DFT results

Compound & Space group & System & Functional & Quadrupole splitting (QS) at the Ir site [mm/s] & Electric field gradient V$_{zz}$ at Ir [×10²¹ V/m²] & η of the EFG at Ir \\
\hline
IrPtGe2 & P21/m & 193Ir Mössbauer spectrum & DFT (r2SCAN) & 1.97 & 12.1 & 0.58 \\